Relaxed structures from a DFT study of Be on Al's site at the Al core of the perfect 60° dislocation in AlAs (F-43m)

They can include metastable forms and reference structures, such as a clean host or a free molecule. Learned potentials proposed many of the starting structures, and made any amorphous part.

The defect in the dipole's cell (Al287As288Be, charge -1), relaxed in r2SCAN:
576
Lattice="18.933 -19.7561 -0.9002 22.6942 19.7561 0.4501 0 0 16.0645" pbc="T T T"
As 24.859 -0.424 -0.265
Al 27.108 0.486 -0.271
As 23.032 -3.702 -0.019
Al 18.334 -2.873 -0.029
Al 25.343 -2.857 -0.013
As 20.887 -6.99 0.148
Al 23.197 -6.165 0.119
As 16.092 -3.747 0.069
As 30.344 -3.43 0.145
As 20.662 -16.874 0.214
Al 23.035 -16.038 0.209
As 23.203 -13.567 0.233
Al 25.563 -12.771 0.241
As 25.621 -10.278 0.213
Al 20.94 -9.454 0.215
Al 27.964 -9.437 0.246
As 27.973 -6.919 0.175
Al 16.267 -6.192 0.221
Al 30.308 -5.985 0.234
Al 16.113 -16.06 0.282
As 16.281 -13.602 0.337
Al 18.586 -12.752 0.27
As 18.634 -10.291 0.268
Al 14.064 -9.495 0.395
As 14.009 -7.065 0.401
Al 11.625 -3.009 0.429
As 11.12 -0.629 0.356
As 11.778 -10.317 0.523
Al 32.861 -2.731 0.459
Al 9.462 -6.376 0.631
As 40.486 -0.441 0.602
As 7.141 -7.058 0.739
Al 35.856 0.443 0.689
As 9.451 -3.992 0.759
As 33.399 -0.309 0.795
As 36.495 2.851 0.804
Al 5.162 -2.842 0.893
Al 34.477 7.023 0.915
Al 32.173 3.903 0.991
As 32.163 6.314 1.022
As 5.738 -0.426 1.086
Al 8.18 0.34 1.085
Al 1.22 0.446 1.051
As 8.852 2.759 1.134
Al 29.844 10.285 1.116
As 29.982 2.934 1.151
Al 11.358 3.463 1.246
As 11.331 6.012 1.228
Al 27.582 7.088 1.179
As 13.675 9.456 1.237
As 27.54 9.511 1.206
As 25.33 6.184 1.302
Al 13.664 6.936 1.294
As 20.684 9.449 1.33
Al 16.023 10.276 1.305
Al 22.992 10.291 1.303
As 16.093 12.76 1.305
As 23.046 12.751 1.334
Al 18.452 13.568 1.349
Al 25.353 13.61 1.295
As 16.253 2.845 1.423
Al 25.475 3.732 1.375
As 18.414 6.154 1.365
Al 20.726 6.984 1.359
As 18.658 16.03 1.406
As 25.533 16.065 1.377
Al 21.032 16.882 1.417
As 14.418 -0.525 1.524
As 23.224 2.86 1.459
Al 18.565 3.687 1.452
Al 16.663 0.392 1.626
As 21.362 -0.438 1.706
As 28.41 -0.293 1.746
Al 23.629 0.42 1.689
As 19.522 -3.713 2.001
As 26.64 -3.632 2.033
Al 21.804 -2.875 1.959
As 24.412 -6.968 2.141
Al 19.707 -6.168 2.148
Al 14.919 -2.913 2.057
Al 28.98 -2.702 2.087
Al 19.546 -16.036 2.23
Al 22.053 -12.739 2.241
As 22.111 -10.269 2.224
Al 24.441 -9.447 2.212
As 17.425 -7.013 2.228
Al 26.739 -6.114 2.16
Be 30.103 0.98 2.183
As 17.217 -16.903 2.269
As 19.725 -13.574 2.269
As 29.126 -10.321 2.27
Al 17.489 -9.464 2.28
As 31.485 -6.887 2.267
Al 15.18 -12.749 2.359
As 15.203 -10.308 2.388
Al 12.864 -6.265 2.425
Al 33.869 -6.137 2.404
As 12.741 -3.846 2.418
As 34.042 -3.662 2.44
Al 10.63 -9.536 2.55
Al 36.472 -2.868 2.518
As 10.605 -7.132 2.613
As 37.052 -0.448 2.606
Al 39.41 0.42 2.61
Al 6.052 -6.215 2.77
Al 8.446 -3.104 2.804
Al 35.494 3.766 2.839
As 6.132 -3.78 2.878
Al 32.435 0.721 2.923
As 35.582 6.199 2.906
As 33.205 3.052 2.985
Al 31.023 7.107 3.04
As 9.012 -0.731 3.108
As 2.289 -0.407 3.061
Al 4.671 0.443 3.093
As 5.239 2.874 3.116
Al 7.674 3.63 3.139
Al 28.81 3.905 3.096
As 30.996 9.518 3.101
As 7.787 6.123 3.155
As 28.732 6.319 3.159
Al 10.162 6.907 3.218
Al 12.511 10.339 3.227
Al 26.415 10.314 3.235
As 12.665 2.733 3.286
As 14.886 6.131 3.323
Al 24.182 7.008 3.314
As 17.195 9.447 3.322
As 24.128 9.461 3.304
Al 19.526 10.272 3.34
As 26.442 12.754 3.287
Al 13.132 0.267 3.432
As 26.632 2.895 3.368
Al 14.993 3.644 3.393
As 21.896 6.16 3.37
Al 17.219 6.969 3.362
As 19.593 12.739 3.357
Al 21.923 13.581 3.352
As 22.128 16.041 3.419
Al 24.466 16.917 3.399
As 19.774 2.861 3.483
Al 22.058 3.701 3.455
As 17.891 -0.438 3.679
As 24.823 -0.43 3.728
Al 20.164 0.414 3.68
Al 27.067 0.459 3.657
As 23.03 -3.703 3.995
Al 18.336 -2.871 3.987
Al 25.34 -2.855 3.994
Al 23.196 -6.165 4.134
As 16.094 -3.744 4.085
As 30.383 -3.414 4.149
As 20.659 -16.874 4.232
Al 23.034 -16.037 4.227
As 23.204 -13.566 4.249
As 25.624 -10.275 4.229
Al 20.941 -9.453 4.23
As 20.887 -6.99 4.163
As 27.981 -6.91 4.189
Al 16.27 -6.188 4.237
Al 30.321 -5.975 4.246
Al 16.134 -16.054 4.293
Al 25.564 -12.769 4.257
Al 18.591 -12.748 4.284
As 18.636 -10.289 4.283
Al 27.967 -9.432 4.26
As 16.289 -13.598 4.351
Al 14.07 -9.486 4.41
As 14.013 -7.058 4.417
Al 11.624 -3.009 4.445
Al 32.938 -2.759 4.448
As 11.118 -0.629 4.372
As 11.784 -10.297 4.538
Al 9.461 -6.377 4.647
As 40.463 -0.433 4.63
Al 36.041 0.417 4.638
As 33.716 -0.402 4.667
As 7.141 -7.061 4.756
As 9.45 -3.992 4.775
As 36.532 2.848 4.813
Al 5.163 -2.841 4.91
Al 34.484 7.047 4.929
Al 32.153 3.984 4.988
As 32.164 6.38 5.037
As 5.74 -0.426 5.104
Al 8.182 0.341 5.101
Al 1.208 0.446 5.075
As 29.887 3.19 5.115
Al 29.845 10.281 5.133
Al 30.423 0.827 5.202
As 8.853 2.759 5.151
As 11.332 6.013 5.244
Al 27.592 7.069 5.2
As 27.545 9.497 5.226
Al 11.359 3.464 5.263
As 25.333 6.185 5.317
Al 13.665 6.936 5.311
As 20.684 9.448 5.347
As 13.675 9.457 5.254
Al 16.023 10.28 5.323
Al 22.993 10.29 5.32
As 16.089 12.766 5.325
Al 25.354 13.61 5.31
As 16.253 2.845 5.439
Al 25.481 3.737 5.362
As 18.415 6.154 5.382
Al 20.727 6.984 5.375
As 23.048 12.75 5.351
Al 18.448 13.571 5.368
As 18.651 16.037 5.429
As 25.534 16.065 5.393
Al 21.027 16.887 5.436
As 14.417 -0.524 5.54
As 23.231 2.861 5.473
Al 18.565 3.686 5.469
Al 16.663 0.392 5.642
As 21.374 -0.434 5.726
As 28.331 -0.332 5.678
Al 23.644 0.422 5.707
As 19.525 -3.71 6.017
As 26.633 -3.643 6.043
Al 21.807 -2.873 5.974
Al 14.919 -2.912 6.074
Al 28.973 -2.722 6.064
Al 19.546 -16.036 6.25
As 22.11 -10.27 6.24
Al 24.44 -9.45 6.228
As 17.427 -7.012 6.244
As 24.409 -6.971 6.155
Al 19.709 -6.166 6.164
Al 26.737 -6.122 6.174
As 17.217 -16.904 6.29
As 19.724 -13.574 6.285
Al 22.052 -12.74 6.258
As 29.125 -10.321 6.285
Al 17.491 -9.462 6.296
As 31.484 -6.886 6.284
Al 15.183 -12.748 6.371
As 15.205 -10.306 6.403
Al 12.864 -6.264 6.441
Al 33.866 -6.133 6.43
As 12.741 -3.845 6.435
As 34.033 -3.655 6.484
Al 36.465 -2.864 6.543
Al 10.631 -9.534 6.568
As 10.605 -7.131 6.631
Al 32.585 0.668 6.579
As 37.027 -0.443 6.677
Al 39.395 0.42 6.659
Al 6.052 -6.215 6.787
Al 8.446 -3.104 6.821
Al 35.483 3.768 6.826
As 6.132 -3.78 6.895
As 33.196 3.035 6.938
As 35.586 6.2 6.911
As 9.012 -0.73 7.126
As 2.289 -0.409 7.078
Al 4.67 0.442 7.108
As 5.239 2.873 7.133
Al 31.023 7.112 7.07
As 30.995 9.521 7.126
Al 7.674 3.63 7.155
Al 28.781 3.89 7.159
As 7.787 6.123 7.171
As 28.737 6.308 7.202
Al 10.161 6.907 7.233
Al 12.51 10.34 7.243
Al 26.416 10.315 7.248
As 12.665 2.733 7.302
As 14.887 6.131 7.34
Al 24.183 7.006 7.33
As 17.196 9.447 7.339
As 24.13 9.459 7.32
As 26.442 12.755 7.302
Al 13.133 0.267 7.449
As 26.606 2.911 7.39
Al 14.994 3.644 7.41
As 21.896 6.16 7.386
Al 17.22 6.969 7.379
Al 19.527 10.271 7.356
As 19.594 12.739 7.373
Al 21.924 13.581 7.369
As 22.128 16.041 7.435
Al 24.466 16.915 7.416
As 19.776 2.861 7.498
Al 22.061 3.702 7.467
Al 27.124 0.511 7.65
As 17.891 -0.438 7.694
As 24.879 -0.418 7.743
Al 20.163 0.413 7.695
As 23.035 -3.698 8.011
Al 18.335 -2.871 8.003
Al 25.347 -2.854 8.007
Al 23.199 -6.163 8.149
As 16.094 -3.745 8.101
As 20.661 -16.874 8.25
Al 23.034 -16.038 8.244
As 25.622 -10.278 8.245
Al 20.942 -9.452 8.246
As 20.889 -6.988 8.179
As 27.975 -6.918 8.204
As 30.349 -3.422 8.159
Al 16.117 -16.057 8.304
As 23.203 -13.567 8.265
Al 18.588 -12.75 8.3
Al 25.563 -12.771 8.273
As 18.636 -10.29 8.299
Al 27.965 -9.437 8.276
Al 16.269 -6.189 8.252
Al 30.31 -5.981 8.261
As 16.284 -13.6 8.366
Al 14.068 -9.491 8.425
As 14.011 -7.062 8.432
As 11.118 -0.628 8.389
Al 11.625 -3.008 8.462
Al 32.876 -2.74 8.469
As 11.782 -10.308 8.553
Al 9.462 -6.376 8.664
As 40.477 -0.439 8.654
As 33.459 -0.317 8.665
Al 35.892 0.441 8.659
As 7.141 -7.057 8.774
As 9.452 -3.991 8.791
As 36.501 2.852 8.817
Al 5.162 -2.843 8.927
Al 34.485 7.034 8.94
Al 32.187 3.926 8.984
As 32.171 6.333 9.046
As 5.736 -0.427 9.122
Al 8.178 0.34 9.118
Al 1.214 0.447 9.093
As 29.922 3.124 9.146
As 8.851 2.758 9.167
Al 27.583 7.087 9.218
As 27.542 9.51 9.244
Al 29.844 10.286 9.153
Al 11.358 3.464 9.279
As 11.331 6.013 9.26
As 25.331 6.185 9.337
Al 13.664 6.937 9.327
As 13.674 9.457 9.269
Al 16.022 10.278 9.34
Al 22.994 10.289 9.337
As 16.09 12.764 9.342
Al 25.355 13.606 9.329
Al 25.467 3.737 9.399
As 18.416 6.154 9.399
Al 20.729 6.984 9.393
As 20.685 9.448 9.365
As 23.047 12.75 9.369
Al 18.45 13.57 9.385
As 18.654 16.033 9.446
As 25.533 16.062 9.411
As 16.256 2.845 9.456
As 23.223 2.858 9.491
Al 18.569 3.687 9.485
Al 21.028 16.884 9.454
As 14.419 -0.524 9.556
As 21.378 -0.436 9.736
As 28.271 -0.366 9.745
Al 16.665 0.392 9.658
Al 23.649 0.42 9.709
As 19.525 -3.711 10.033
Al 21.807 -2.875 9.989
As 26.628 -3.651 10.062
Al 14.919 -2.913 10.09
Al 28.974 -2.758 10.108
Al 30.233 0.937 10.096
Al 24.438 -9.453 10.244
As 24.406 -6.975 10.172
Al 19.709 -6.167 10.18
Al 26.734 -6.131 10.191
As 17.205 -16.904 10.3
Al 19.538 -16.037 10.262
As 19.721 -13.576 10.301
Al 22.05 -12.742 10.273
As 22.108 -10.272 10.256
As 29.125 -10.322 10.301
Al 17.491 -9.462 10.312
As 17.427 -7.011 10.26
As 31.482 -6.884 10.298
Al 15.187 -12.745 10.388
As 15.205 -10.304 10.419
Al 33.863 -6.126 10.439
Al 12.865 -6.266 10.457
As 12.741 -3.847 10.45
As 34.026 -3.643 10.481
Al 10.632 -9.537 10.582
As 10.605 -7.133 10.646
Al 36.459 -2.862 10.553
As 36.987 -0.433 10.653
Al 39.37 0.423 10.654
Al 6.053 -6.217 10.805
Al 8.446 -3.105 10.837
Al 32.643 0.693 10.8
As 6.133 -3.782 10.911
Al 35.511 3.777 10.852
As 35.589 6.207 10.931
As 33.221 3.061 10.978
As 9.013 -0.732 11.141
As 2.283 -0.407 11.101
Al 4.667 0.443 11.128
Al 31.034 7.1 11.077
As 30.999 9.511 11.137
As 5.237 2.873 11.15
Al 7.673 3.629 11.172
Al 28.78 3.925 11.167
As 7.786 6.123 11.188
As 28.735 6.33 11.215
Al 10.161 6.906 11.25
As 12.665 2.732 11.318
As 24.13 9.458 11.339
Al 12.51 10.34 11.258
Al 26.418 10.308 11.275
As 26.444 12.749 11.323
As 26.615 2.905 11.41
Al 14.994 3.644 11.425
As 14.886 6.132 11.355
As 21.898 6.157 11.405
Al 17.219 6.97 11.395
Al 24.184 7.005 11.352
As 17.194 9.449 11.356
Al 19.526 10.273 11.373
As 19.592 12.741 11.392
Al 21.922 13.582 11.386
Al 24.464 16.917 11.432
Al 13.133 0.266 11.464
As 19.778 2.86 11.517
Al 22.063 3.699 11.492
As 22.125 16.042 11.455
As 17.897 -0.438 11.71
Al 20.172 0.412 11.711
Al 27.051 0.486 11.714
As 24.824 -0.435 11.771
As 23.028 -3.705 12.028
Al 18.337 -2.872 12.019
Al 25.339 -2.865 12.029
As 16.095 -3.745 12.117
As 20.886 -6.991 12.196
As 27.975 -6.919 12.222
Al 23.195 -6.168 12.166
As 30.36 -3.424 12.189
As 20.65 -16.874 12.265
Al 16.125 -16.056 12.325
Al 23.028 -16.039 12.259
As 23.2 -13.569 12.281
Al 18.589 -12.75 12.317
Al 25.562 -12.772 12.29
As 18.634 -10.29 12.316
As 25.621 -10.279 12.261
Al 20.94 -9.454 12.262
Al 27.965 -9.439 12.293
Al 16.269 -6.189 12.269
Al 30.313 -5.987 12.281
As 16.286 -13.599 12.384
Al 14.069 -9.49 12.442
As 14.011 -7.062 12.449
As 11.119 -0.63 12.404
Al 11.625 -3.011 12.477
Al 32.903 -2.762 12.493
As 11.782 -10.307 12.57
Al 9.462 -6.38 12.68
As 40.434 -0.429 12.669
Al 35.962 0.427 12.696
As 7.142 -7.066 12.789
As 9.451 -3.994 12.808
As 33.59 -0.373 12.755
As 36.516 2.85 12.842
Al 5.164 -2.841 12.942
Al 32.181 3.938 13.019
Al 34.485 7.036 12.96
As 5.743 -0.427 13.135
Al 8.184 0.34 13.133
Al 1.19 0.447 13.109
As 32.168 6.342 13.068
As 8.853 2.759 13.182
As 29.909 3.143 13.155
Al 29.847 10.275 13.169
Al 11.359 3.464 13.295
As 11.332 6.013 13.276
Al 13.665 6.938 13.342
Al 27.596 7.059 13.26
As 13.674 9.459 13.285
As 27.548 9.488 13.269
Al 25.353 13.61 13.341
Al 25.485 3.734 13.428
As 18.415 6.152 13.413
As 25.335 6.181 13.357
Al 20.726 6.983 13.407
As 20.684 9.447 13.378
Al 16.02 10.286 13.355
Al 22.992 10.289 13.352
As 23.048 12.748 13.382
As 16.084 12.776 13.359
Al 18.445 13.577 13.401
As 25.535 16.064 13.424
As 16.253 2.844 13.471
As 23.235 2.859 13.514
Al 18.565 3.685 13.501
As 18.642 16.045 13.464
Al 21.019 16.888 13.47
As 14.418 -0.526 13.571
Al 16.664 0.391 13.672
As 21.375 -0.435 13.762
As 28.257 -0.367 13.772
Al 23.646 0.421 13.754
As 19.524 -3.711 14.05
Al 21.806 -2.875 14.009
Al 30.258 0.911 13.98
As 26.624 -3.653 14.081
Al 14.918 -2.914 14.106
Al 28.969 -2.756 14.13
As 24.405 -6.976 14.189
Al 19.708 -6.167 14.197
Al 26.732 -6.132 14.209
As 17.202 -16.904 14.325
Al 19.536 -16.038 14.283
As 19.72 -13.577 14.319
Al 22.049 -12.742 14.291
As 22.107 -10.273 14.272
As 29.125 -10.322 14.319
Al 17.49 -9.463 14.329
Al 24.437 -9.454 14.261
As 17.426 -7.012 14.277
As 31.482 -6.886 14.319
Al 15.185 -12.746 14.406
As 15.204 -10.306 14.436
Al 12.863 -6.268 14.474
Al 33.861 -6.124 14.467
As 12.74 -3.848 14.467
As 34.017 -3.64 14.527
Al 10.63 -9.542 14.601
Al 36.452 -2.86 14.581
As 10.604 -7.137 14.663
As 36.963 -0.429 14.733
Al 39.357 0.423 14.698
Al 6.052 -6.215 14.817
Al 32.622 0.686 14.791
As 6.133 -3.78 14.926
Al 8.446 -3.104 14.853
Al 35.504 3.775 14.87
As 35.587 6.205 14.949
As 33.219 3.052 14.999
As 2.291 -0.409 15.101
Al 4.671 0.443 15.137
Al 31.031 7.092 15.104
As 9.013 -0.731 15.157
As 5.238 2.874 15.163
Al 7.673 3.63 15.187
As 7.786 6.123 15.204
As 28.753 6.268 15.25
As 30.997 9.504 15.157
As 12.665 2.732 15.334
Al 28.831 3.841 15.27
Al 10.161 6.906 15.266
Al 12.51 10.339 15.276
Al 26.412 10.32 15.28
As 26.441 12.758 15.334
As 26.629 2.896 15.44
Al 14.994 3.643 15.442
As 14.886 6.131 15.371
As 21.893 6.16 15.419
Al 17.219 6.969 15.409
Al 24.179 7.006 15.367
As 17.195 9.447 15.368
As 24.128 9.46 15.352
Al 19.526 10.271 15.386
As 19.594 12.739 15.401
Al 21.924 13.581 15.398
Al 24.467 16.916 15.445
Al 13.133 0.267 15.48
As 19.774 2.86 15.53
Al 22.058 3.701 15.505
As 22.129 16.04 15.462
As 17.887 -0.44 15.725
Al 20.158 0.412 15.727
